Simulation summary

Cu6GaSn (space group Pmm2), biaxial ε∥ = +0.8%, (001) plane
functional: WC
calculated bandgap: 0.00 eV